DFT results

| formula | space group | system | functional | theoretical min. direct gap [eV] |
|---|---|---|---|---|
| Ga₂Al₄N₃P₃ | Cm | +1% biaxial strain in the (100) plane | PBEsol | 0.364 |